Task: estimate the HSE03 result for a carbon-on-nitrogen substitution (C_{N}) (site 1 of 3) in rhombohedral YSc4N5 (R-3m) (1 in every 15 substituted) (remark: doubtful).
Answer: total spin moment ms of the cell 0.000 μB and highest spin moment of any atom 0.000 μB

Task: estimate the DFT (PBE) result for neutral oxygen in an interstitial position (O_{i}) in rhombohedral Sb (32-atom host supercell).
Answer: maximum atomic displacement in the host lattice 0.491 Å